e + MoF5Cl → F + MoF4Cl+ + 2e (dissociative ionization, gas phase); ωB97M-V//ωB97X-D3(BJ) (remark: not checked against measurements); Eth (thermochemical, 0 K): 13.15 eV
gas-phase dissociative ionization e⁻ + AsH2(iPr) → AsH2 + iPr⁺ + 2 e⁻; r2SCAN-D4//ωB97X-D3(BJ) (remark: not checked against measurements); Eth (thermochemical, 0 K): 9.62 eV
the gas-phase ion-pair formation e⁻ + MoO2F → MoO2⁺ + F⁻ + e⁻; CCSD(T)//ωB97X-D3(BJ) (remark: not checked against measurements; some of this molecule's thresholds have a large triples correction); Eth (thermochemical, 0 K): 11.03 eV
electron-impact dissociative attachment of MoO2F gas forming MoO2 and F⁻; r2SCAN-D4//ωB97X-D3(BJ) (remark: not checked against measurements); Eth (thermochemical, 0 K): 2.65 eV